Simulation summary

formula  theory  remark  p-type Schottky barrier height [eV]
Pt3Sr on amorphous Al2O3  r2SCAN with HSE06 band edges  a learned potential made the glass; doubtful  4.691
a-ZrO₂–crystalline HfZrC₂ interface, with 2 O/nm² at the interface  r2SCAN with HSE06 band edges  a learned potential made the glass; doubtful  4.331